Calculated properties

## NbV₃O₈ in Cmmm, no. 65, neutral oxygen vacancy (Vac_O) (site 2 of 3), 24 atoms per supercell, pure elements as reference
r²SCAN results
remark: doubtful
ΔEf: 4.3 eV

## MgAl₂S₂Se₂ in I4₁md, no. 109, neutral aluminum vacancy (V_Al), 28 atoms per supercell, pure elements as reference
PBEsol results
ΔEf: 5.3 eV

## ZrTi₄N₅ in C2/m, no. 12, neutral nitrogen vacancy (V_N) (next to 6 Ti), 30 atoms per supercell, pure elements as reference
PET-OMAD-S (machine-learned potential) results
ΔEf: 2.9 eV

## W2MoS5Te in Cm, neutral S interstitial, 27-atom cell, from the pure elements
PBE+D3(BJ) results
ΔEf: 2.7 eV

## HfNbC2 in Pmmn, neutral Hf vacancy, 32-atom cell, from the pure elements
LDA results
remark: doubtful: it includes the strain energy of another functional's geometry
ΔEf: 7.7 eV

## CaCuP in P63/mmc, neutral P interstitial, 24-atom cell, from the pure elements
PET-OMAD-S (machine-learned potential) results
ΔEf: 1.6 eV

## TiMo₂TaS₈ in Pmm2, no. 25, neutral sulfur vacancy (V_S) (next to 2 Mo and 1 Ti), 24 atoms per supercell, pure elements as reference
rev-vdW-DF2 results
remark: doubtful: it includes the strain energy of another functional's geometry
ΔEf: 2.5 eV

## ScZr₂C₃ in I4/mmm, no. 139, neutral carbon vacancy (V_C) (next to 4 Sc and 2 Zr), 30 atoms per supercell, pure elements as reference
LDA results
ΔEf: -0.7 eV

## Ga8Se7S in P1, neutral H interstitial, 32-atom cell, from the pure elements
PBE+D3(BJ) results
ΔEf: 1.5 eV

## CdAl2Se4 in Fd-3m, neutral Cd interstitial, 28-atom cell, from the pure elements
PBE+D4 results
remark: doubtful: it includes the strain energy of another functional's geometry
ΔEf: 2.0 eV

## Hf3Si3N8 in R3, neutral Si vacancy, 28-atom cell, from the pure elements
SevenNet-l3i5+D3(BJ) (machine-learned potential) results
ΔEf: 7.0 eV

## SnSi₇Ge₈ in Pm, no. 6, neutral silicon on the germanium site (Si_Ge) (site 7 of 8), 32 atoms per supercell, pure elements as reference
SevenNet-l3i5 (machine-learned potential) results
ΔEf: 0.0 eV

## HfZrTiN₃ in Imm2, no. 44, neutral titanium on the zirconium site (Ti_Zr), 30 atoms per supercell, pure elements as reference
SCAN results
remark: doubtful: it includes the strain energy of another functional's geometry
ΔEf: 0.0 eV

## HfWO₄ in P4/mmm, no. 123, neutral hafnium on the tungsten site (Hf_W), 24 atoms per supercell, pure elements as reference
PET-OMAD-S (machine-learned potential) results
ΔEf: -5.9 eV

## VTaNbC₃ in P1̄, no. 2, neutral tantalum vacancy (Vac_Ta), 24 atoms per supercell, pure elements as reference
PBEsol results
ΔEf: 5.1 eV

## In5Al2P7 in R3m, neutral O interstitial, 42-atom cell, from the pure elements
PBE results
remark: doubtful: it includes the strain energy of another functional's geometry
ΔEf: -2.1 eV

## In₃Al₂P₂As₃ in Cm, no. 8, neutral aluminum on the phosphorus site (Al_P) (site 2 of 2), 30 atoms per supercell, pure elements as reference
PBEsol results
remark: doubtful
ΔEf: 3.0 eV

## Sb6SSe4Te4 in Cm, neutral Se vacancy (3-fold site), 30-atom cell, from the pure elements
r²SCAN+D4 results
remark: doubtful: it includes the strain energy of another functional's geometry
ΔEf: 1.5 eV

## NbP in P6̄m2, no. 187, neutral interstitial niobium (Nbᵢ), 36-atom simulation cell, P-rich chemical potentials
WC results
remark: doubtful: it includes the strain energy of another functional's geometry
ΔEf: 7.5 eV

## In2GaAlO6 in R3, neutral In vacancy (site 1 of 2), 40-atom cell, from the pure elements
PBE results
ΔEf: 7.8 eV

## Ti5V3Si8 in Cmmm, neutral Si vacancy (next to 4 Si, 6 Ti and 2 V), 32-atom cell, from the pure elements
PET-OMAD-S (machine-learned potential) results
ΔEf: 1.9 eV

## KH₂N in P2₁/m, no. 11, neutral interstitial nitrogen (Nᵢ), 32 atoms per supercell, pure elements as reference
r²SCAN results
ΔEf: 1.6 eV

## YFe4Al8 in I4/mmm, neutral Al vacancy (14-fold site), 26-atom cell, from the pure elements
PBEsol results
ΔEf: 2.6 eV

## TaMoSe₄ in P6̄m2, no. 187, neutral selenium on the molybdenum site (Se_Mo), 24 atoms per supercell, pure elements as reference
PBEsol results
remark: doubtful: it includes the strain energy of another functional's geometry
ΔEf: 4.5 eV